compound; system; theory; remark; result
gas-phase dissociative ionization e⁻ + SiCl2(NMe3) → SiCl2 + NMe3⁺ + 2 e⁻; -; B2GP-PLYP-D3(BJ)//ωB97X-D3(BJ); not checked against measurements; thermochemical threshold energy at 0 K 8.92 eV
bare Mo(110); ordered monolayer of the phosphonic acid C12H27O3P (R-PO(OH)2 → RPO3* + H2, R = dodecyl), 4.77 molecules per nm², 1 per cell; rev-vdW-DF2; not checked against measurements; "reaction energy per molecule (from the uncoated surface and the gas, negative if favourable) -4.11 eV; reaction energy per area (from the uncoated surface and the gas, negative if favourable) -19.6 eV/nm²; work function of the uncoated surface 4.83 eV"